Simulation summary

compound & space group & system & theory & remark & Voronoi atomic spin population ρ [electrons] \\
\hline
Si & - & substitutional N dopant, charge 0, spin 1/2, about C3v symmetry, nucleus: Si with 3 Si at 2.32 Å, with the most spin & PBEsol on HSE06 geometries & - & 0.399 \\
4H-SiC & P63mc & interstitial B, 4H polytype, charge 0, spin 1/2, about Cs symmetry, nucleus: C with 4 Si at 1.84 to 1.91 Å, 2.63 Å from the atom with the most spin, mean of 2 alike & r2SCAN on HSE06 geometries & this charge is never the stable one & 0.029 \\